Calculated properties

With r2SCAN+rVV10, we obtain for a parallel bilayer of CdI2-type CaCl2 on InSe with its upper layer shifted 5/12 of the cell's long diagonal from AbbA AbC stacking (sites lettered from the bottom, anions in capitals, strained to a common lattice, AbbA BcA is at 1/3) (remark: not checked against measurements) a total energy with respect to AbbA BcA stacking of 8.59 meV per unit cell, an interlayer separation measured between the facing planes of atoms of 3.176 Å and a ΔV (top vacuum − bottom vacuum) of 98.7 mV.
With HSE06 (partly with r2SCAN force constants) + T-matrix and Boltzmann transport, we obtain for a Sb$_\text{Ga}$ center in cubic GaAs (q = +1, 1 unpaired spin, defect density 1e20 cm⁻³, without phonon-carrier scattering) (remark: the same calculation in r2SCAN missed its lab check on dopants that give free carriers; leaves out scattering by the defect's spin or reorientation; from a small supercell, whose images affect the defect strongly) an avg. phonon-defect scattering rate (ΔM only, f = 0.5 THz) of 0.0061 ns⁻¹, an avg. phonon-defect scattering rate (ΔM only, f = 1 THz) of 0.13 ns⁻¹, an avg. phonon-defect scattering rate (ΔM only, f = 1.5 THz) of 1.4 ns⁻¹, an avg. phonon-defect scattering rate (ΔM only, f = 2 THz) of 15 ns⁻¹, an avg. phonon-defect scattering rate (ΔM only, f = 3 THz) of 11 ns⁻¹ and an avg. phonon-defect scattering rate (ΔM only, f = 4 THz) of 2.3 ns⁻¹.
Calculations on HfCl4 adsorbed on a full inhibitor layer of (dimethylamino)trimethylsilane (bound by SiMe3(NMe2) + H* → SiC3H9* + C2H7N; 3.4 per nm²), less one molecule per cell, on a-InGaZnO$_4$ slab with 6.9 surface OH per nm² (1.16 nm² supercell) with optB88-vdW//r2SCAN+rVV10 (remark: not checked against measurements; it binds more strongly between the inhibitors; one patch of a glass that a learned potential made; the slab has a lower form) yield a ΔE$_{ads}$ for the molecularly adsorbed state (negative = stable) of -0.65 eV.
Calculations on the etch step (*Ge)(*GeH)(*Si)SiH + HF(g) + H2O(g) → (*Ge)(*GeH)(*Si)SiF + H2(g) + H2O(g) (HF replacing H, with H2O as the proton's relay) on Si0.5Ge0.5(100)-(2×1), with one H on each dimer atom (at a site where one Si atom starts bonded to H at 1.49, Si at 2.36, Ge at 2.40, Ge at 2.45 Å, 1.22 nm² cell) with HSE06-D3(BJ)//r2SCAN+rVV10 (remark: not checked against measurements; one random arrangement of the alloy) yield a total binding energy of the two co-adsorbed molecules before reaction (negative if bound) of -0.68 eV, an overall reaction energy, separated reactants to separated products of -0.86 eV, a ΔE from separated reactants to adsorbed products, prior to desorption of -1.23 eV and an E$_{des}$,total (both gaseous products) of 0.37 eV.
With ωB97X-D3(BJ), we obtain for gaseous Ir(SiH3)(CO)4⁻ (doublet, anion of: tetracarbonyl(silyl)iridium) a zero-point vibrational energy (ZPVE) of 1.529 eV.
Calculations on an Al atom (bonded to H and 2 C, and to N of the surface) of intact adsorbed AlHMe2 on (0001)-oriented β-Si$_3$N$_4$ with surface concentrations of 6.0 × 10¹⁴ NH$_2$/cm² and 6.0 × 10¹⁴ NH/cm² (θ = 0.67 nm⁻²) with PBEsol ΔSCF on r2SCAN+rVV10 geometries (remark: not checked against measurements) yield a core-level Al 2p3/2 binding-energy shift (relative to Al bonded to H and 2 C in gaseous AlHMe2) of -3.54 eV.
With HSE06, we obtain for interstitial Co in ZrO2 (space group Pca21) (with the pure elements as reservoirs) (remark: a lower state may be missing; a hybrid suits this metal reservoir poorly; not checked against measurements) a defect formation energy ΔH$_D$,q (q = 0, E$_F$ = E$_V$) of 3.34 eV and a defect formation energy ΔH$_D$,q (q = -1, E$_F$ = E$_V$) of 8.49 eV.
Calculations on an O atom (bonded to 2 In and 1 Zn; 2.83 Å from the defect) at an O vacancy holding one H (charge -1; as H on metal; the missing O was bonded to 2 In and 2 Zn; nearest metals Zn at 1.8 Å, Zn at 1.9 Å, In at 2.1 Å, In at 2.5 Å and Zn at 3.6 Å) in non-crystalline In–Ga–Zn oxide with [In]:[Ga]:[Zn] = 4:2:3 with HSE06 on r2SCAN geometries (remark: such values missed their lab check; a learned potential made the glass; it may ionize in a larger cell; metals trap two of the electrons, and in HSE06 such forms are almost never as stable as charge +1) yield a NQCC C_Q for ¹⁷O of -5.38 MHz.